gallium zinc oxide (amorphous, 2 Ga per 1 Zn), O atom (bonded to 2 Ga; 3.50 Å from the defect) at an O vacancy (charge 0; the missing O was bonded to 2 Ga and 1 Zn; nearest metals Ga at 1.2 Å, Ga at 1.5 Å, Zn at 2.7 Å, Ga at 3.5 Å and Zn at 3.6 Å) by r2SCAN (remark: such values missed their lab check; a learned potential made the glass; includes a lasting rearrangement of the glass) → ¹⁷O quadrupole coupling constant (C_Q) -5.09 MHz, electric-field-gradient (EFG) asymmetry η 0.85
gallium zinc oxide (amorphous, 5 Ga per 1 Zn), Ga atom (bonded to 4 O at 1.84 to 1.86 Å), defect-free, quenched sample 6 by r2SCAN with semicore states (remark: such values missed their lab check; a learned potential made the glass) → ⁷¹Ga quadrupolar coupling constant C_Q 18.1 MHz
shorted metal-ferroelectric-metal structure of Pca2_1 Hf0.5Zr0.5O2(001) with W(110) as top and bottom electrodes, 8 cation planes thick, ordered alloy, bcc W strained to fit the film, single domain, polarization counted from cubic fluorite, with Ge in place of all the outermost cations at its top interface, polarized away from the top interface, planes counted from the interface that the polarization points away from by r2SCAN+rVV10 (remark: not checked against measurements; an interface reacted) → Fermi-level density of states of cation layer 7 0.0090 per eV per cation, Fermi-level density of states of cation layer 8 0.21 per eV per cation
SiO2/Si(001) (model 3), Si dangling bond (backed by three Si, a centre of the Pb family) near the interface, 0.9 Å into the Si from interface 1, total charge 0, reaction: Si-H + H′2 → Si-H′ + HH′ by HSE06 + transition-state theory with a kT/h prefactor (remark: one path at one site in one model; this method missed its lab check) → log10(kf/s⁻¹) with zero-point energy correction at 125 °C -19.3, log10(kf/s⁻¹) with zero-point energy correction at 400 °C -5.9, log10 of the ZPE-corrected reverse rate constant in s⁻¹ at 125 °C -17.6, log10 of the ZPE-corrected reverse rate constant in s⁻¹ at 400 °C -4.9
gas-phase formation of BBr2SiCl3 and HBr from BBr3 and SiHCl3 by silylation by CCSD(T)//ωB97X-D3(BJ) (remark: not checked against measurements; its basis overbinds saddles with such heavy atoms, so the barrier is probably too low) → activation enthalpy ΔH‡ at 298 K for the singlet pathway from isolated reactants 159.6 kJ mol⁻¹
Ir(CH2CHCH2)3* dissociation into Ir(CH2CHCH2)2* and CH2CHCH2* on Ir(100) by harmonic transition-state theory on RPBE//rev-vdW-DF2 → log10 of the forward rate constant in s⁻¹ at 200 °C 7.9, log10 of the forward rate constant in s⁻¹ at 300 °C 8.8, log10 of the forward rate constant in s⁻¹ at 400 °C 9.4, log10(k_rev/s⁻¹) at 300 °C, per site at unit coverages -19.1, log10 of the reactive sticking probability at 300 °C -7.4
shorted metal-ferroelectric-metal structure of Pca2_1 Hf0.5Zr0.5O2(001) with Nb(110) as top and bottom electrodes, 8 cation planes thick, ordered alloy, bcc Nb strained to fit the film, abrupt single-domain model, polarization counted from cubic fluorite, polarized from bottom to top, with one O moved from the film's outermost layer into the electrode at the top interface, one per 79 Å², neutral cell by PBEsol on r2SCAN+rVV10 geometries (remark: the same calculation in r2SCAN+rVV10 missed its lab check) → energy change on moving that oxygen atom into the electrode 0.66 eV
amorphous indium gallium zinc oxide with an atomic ratio of In:Ga:Zn = 1:4:1, O atom (bonded to 3 Ga; 3.47 Å from the defect) at interstitial H (charge -1; as H on metal; nearest metals Ga at 1.7 Å, Zn at 1.9 Å, Zn at 2.6 Å, Ga at 3.1 Å and Ga at 3.3 Å) by LAK on r2SCAN geometries (remark: such values missed their lab check; a learned potential made the glass; usually not the lowest form at this charge) → ¹⁷O quadrupole coupling constant (C_Q) 5.45 MHz
(0001) face of wurtzite-structure ZnO after hydroxylation, carrying 5.6 OH bridges per nm², surface Zn atom (bonded to 3 O, and to N of the adsorbate; 1.3 Å below the adsorbate-free surface's top heavy atom) beside intact adsorbed trisilylamine, coverage 0.92 per nm² by r2SCAN+rVV10 (remark: the slab has an unscreened polarization field; at best metastable, as a reacted form is lower; a bond of the surface opens) → shortest Zn–O bond length 1.95 Å, longest Zn–O bond length 1.98 Å, Zn–N bond length to the adsorbate 2.14 Å
orthorhombic Ta3N5, Ag incorporated on the Ta sublattice (AgTa), on the 8f site with 6 N neighbours at a mean 2.09 Å by r2SCAN with HSE06 band edges (remark: less sure for a partly filled d or f shell; a charge may not be stable) → (−2/−3) CTL above the VBM 1.43 eV, (−2/−3) CTL below the CBM 0.84 eV, (−3/−4) CTL above the VBM 1.63 eV, (−3/−4) CTL below the CBM 0.64 eV
AlI adsorbed on the mixed aluminum/cobalt-terminated (110) face of CoAl already covered with 6.6 oxygen atoms per square nanometer, 0.91 nm² cell by rev-vdW-DF2 → net charge of the adsorbed species by Bader analysis 1.45 e, adsorption-induced work function shift Δφ -0.31 eV, top harmonic vibrational frequency of the adsorbed species 506 cm^-1
amorphous In-Ga-Zn oxide (In:Ga:Zn = 10:1:1), Zn atom (bonded to 5 O; 2.63 Å from the defect) at an O vacancy holding one H (charge -1; as H on metal; the missing O was bonded to 4 In; nearest metals In at 2.0 Å, In at 2.4 Å, Zn at 2.6 Å, In at 2.8 Å and In at 2.8 Å) by LAK on r2SCAN geometries (remark: such values missed their lab check; a learned potential made the glass; it may ionize in a larger cell; metals trap two of the electrons, and in HSE06 such forms are almost never as stable as charge +1; includes a lasting rearrangement of the glass) → ⁶⁷Zn quadrupolar coupling constant C_Q 16.4 MHz
wurtzite GaN (space group P63mc), Be on Ga's site next to Mn on Ga's site, charge -1, spin 2, about Cs symmetry, nucleus: Ga with 4 N at 1.95 to 1.96 Å, 3.18 Å from the atom with the most spin by DD-PBE0 on HSE06 geometries (remark: the isotropic part lacks core polarization) → Fermi contact term for ⁶⁹Ga 10.3 MHz, axial hyperfine coupling constant b of ⁶⁹Ga (with A∥ = a + 2b) 0.72 MHz
amorphous indium gallium zinc oxide with an atomic ratio of In:Ga:Zn = 3:1:1, Zn atom (bonded to 5 O at 2.03 to 2.22 Å), defect-free, quenched sample 6 by LAK on r2SCAN geometries (remark: such values missed their lab check; a learned potential made the glass) → ⁶⁷Zn quadrupolar coupling constant C_Q 16.5 MHz
Cu at the coincidence interface of Ir(111) with bcc Ta(110), one solute atom per 0.77 nm², matched at 6:5 surface cells, rotated by 19.5°, Ta strained by 0.8% and -1.3% by PBEsol (remark: the same calculation in r2SCAN missed its lab check; an idealized interface, with no sites tried inside the Ta; the conductor would break within itself first) → Rice-Wang change in work of separation per solute atom, solute on the Ir fracture surface (negative if embrittling) -0.22 eV
(-111)-oriented monoclinic HfO2 after surface hydroxylation (2.3 × 10¹⁴ terminal and 2.3 × 10¹⁴ bridging OH groups/cm²), Hf atom (in C9H23HfN3; bonded to 3 N, and to 2 O of the surface) of the adsorbed product of the step O-Hf(NEtMe)3* + O → O-Hf(NEtMe)2(NMeCHMe)* + OH (earlier: Hf(NEtMe)4 binds at O-H and loses NEtMe as HNEtMe), coverage 0.76 per nm² by r2SCAN ΔSCF on r2SCAN+rVV10 geometries (remark: its lab check passed, but had no case like this; its calibration, in a metal, may not carry over; the product may have lower forms; less sure for a transition metal in a compound) → Hf 4f7/2 binding energy (referenced to the vacuum level of the adsorbate-free surface, calibrated to one measured line) 20.28 eV
OH-terminated m-ZrO2(-111) (4.5 bridging OH nm⁻²), C atom (bonded to 2 H, C and Zn, and to Zr of the surface) of intact adsorbed ZnEt2, coverage 0.75 per nm² by r2SCAN ΔSCF on r2SCAN+rVV10 geometries (remark: its lab check passed, but had no case like this; a bond of the surface opens) → C 1s binding energy (referenced to the vacuum level of the adsorbate-free surface, calibrated to one measured line) 288.23 eV
aqueous cleavage of the Ge-Si bond of Ge(OH)-Si at a corner of a ten-atom cage cut from silicon and capped with H, as on a (111) face, with Si elsewhere (a cluster model of SiGe) by OH⁻, 3 further explicit waters, etchant at 1 mol/L, associative path by ωB97M-V/C-PCM//B3LYP-D4 (remark: this method missed its lab check; ωB97M-V's barriers for Ge and SiGe are far above those from measured etch rates) → activation free energy at 25 °C (largest rise from the reactants or any earlier minimum) 92.2 kJ mol⁻¹, log10 of the Eyring rate constant per bond (s⁻¹) at 25 °C and 1 M etchant -3.4
wurtzite AlN with Mg on 8.33% of the cation sites and Sn on 8.33% of the cation sites, stress-free, one quasi-random Al40Mg4Sn4N48 cell, lowest unconstrained path found for polarization reversal in 48 formula units by r2SCAN+rVV10 → transition-state cell volume normalized per cation site 22.16 Å³, saddle-point c/a ratio 1.606, theoretical electronic band gap (at the transition state) 2.6 eV
fluorinated anatase TiO2(101), with 10.3 F per nm², reaction Ti(HCOO)3* + F* + HCOOH(g) → Ti(HCOO)4* + HF(g) at a top Ti atom (originally bonded to 4 O and 2 F), 1.16 nm² cell by ωB97M-V//r2SCAN+rVV10 (remark: not checked against measurements) → reaction energy of the ligand's uptake 0.22 eV
vacancy of B beside O on N's site in free-standing monolayer h-BN by rev-vdW-DF2 (remark: the conduction band edge is a weakly bound state; an unsure charge correction; such values missed their lab check) → (−1/−2) CTL below the CBM -1.09 eV
ordered Mg0.5Zn0.5O (space group Pmc21), Al in an interstitial position (Al_i), an ordered alloy by r2SCAN → QTAIM charge of the Al atom with the defect in the +3 charge state 2.56 e, QTAIM charge of the Al atom with the defect in the +1 charge state 2.52 e
α-cristobalite SiO2(101) with 4.9 single silanols per nm², band of the Si-O stretch of OH bonded to Si (mixed with the motion of the slab's own bonds; bend of OH bonded to Si; 7 modes per cell) at the reacting site before the step Hf-O-H* + HfCl4 → Hf-O-HfCl3* + HCl (earlier: HfCl4 binds at O-H and loses Cl as HCl, then H2O replaces the grafted group's Cl with OH, releasing HCl (three times)), 1.6 nm² cell by r2SCAN+rVV10 (remark: not checked against measurements) → infrared intensity I⊥ (per cell, field perpendicular to the surface plane) 430 km/mol
Si2Cl6* on Si-terminated CoSi2(111) at a preadsorbed EtCp coverage of 2.7 nm⁻², 1.49 nm² cell by rev-vdW-DF2 (remark: this method missed its lab check on clean surfaces) → adsorption energy (negative values indicate binding) -0.43 eV
Sn at the Ru/TiN coincidence phase boundary, (0001) plane of Ru against the Ti-terminated (111) plane of TiN, substituting for Ru 1.2 Å from the interface plane, one solute atom per 1.01 nm², matched at 16:13 surface cells, rotated by 13.9°, TiN strained by 0.3% and 0.3% by r2SCAN (remark: not checked against measurements; an idealized interface, with no sites tried inside the TiN) → segregation energy relative to a substitutional site in bulk Ru (negative = favorable segregation) -0.41 eV
phosphorus on the indium site near the Al2O3/InP(001) interface (In-terminated InP), 0.4 Å into the InP from interface 1, the upper cation-terminated (001) face of InP against Al2O3, at a site bonded to 3 O + 2 P by TASK (remark: one site in one model; a metastable level in HSE06; includes a wider rearrangement of the stack; the same calculation in HSE06 missed its lab check) → E(+2/+1) − EV, with EV of InP 1.72 eV
ZnEt2 adsorbed on β-Si3N4(0001) with 6.0 Cl and 6.0 NH per nm², coverage 0.67 per nm², intact by HSE06-D3//r2SCAN+rVV10 (remark: not checked against measurements; at best metastable, as a reacted form is lower in r2SCAN+rVV10) → E_ads (negative for stable adsorption) -0.48 eV
OH-terminated 4H-SiC(0001) (one OH per surface Si atom), band of the O-H stretch of weakly hydrogen-bonded OH bonded to Hf and Si (one mode per cell) at the reacting site after the step O-H* + HfCl4 → O-HfCl3* + HCl, 1.0 nm² cell by rev-vdW-DF2 (remark: an idealized termination; the product may have lower forms) → harmonic wavenumber 3446 cm^-1
tantalum aluminum carbide Ta2AlC (space group P63/mmc), F bound to the Al vacancy, F next to 2 Al and 2 Ta, including the vacancy's formation, F taken from HF with release of H2, removed Al referred to the pure element by r2SCAN+rVV10 on rescaled r2SCAN geometries (remark: not checked against measurements) → E_sol (no ZPE) 2.16 eV, dissolution energy with r2SCAN zero-point correction 2.10 eV
SiI3CH3_ads → CH3_ads + SiI3_ads on ScSi(010) (Sc/Si-term., c < a < b) by rev-vdW-DF2 (remark: this method missed its lab check; it probably has a faster way to split; only an estimate, as no saddle converged; a reactant or product has no intact minimum) → apparent activation barrier, referenced to the gas-phase reactant -1.06 eV
nickel silicide Ni2Si (space group Pnma), vacancy-mediated vanadium diffusion, on Ni's site, paired with a vacancy of Ni, axes b < a < c by optB86b-vdW on r2SCAN geometries (remark: the same calculation in r2SCAN missed its lab check) → activation energy for diffusion with a frozen-in vacancy concentration 1.46 eV
W(110) slab with a p(2×1) array of O adatoms in threefold-coordinated hollows (½ monolayer), Cl atom (bonded to 3 W of the surface) of reacted SiMe3Cl (split into C3H9Si (on O) and Cl (on W)), coverage 0.88 per nm² by PBEsol ΔSCF on r2SCAN+rVV10 geometries (remark: its lab check passed, but had no case like this; other products may be lower) → Cl 2p3/2 binding energy (referenced to the Fermi level, calibrated to one measured line) 199.29 eV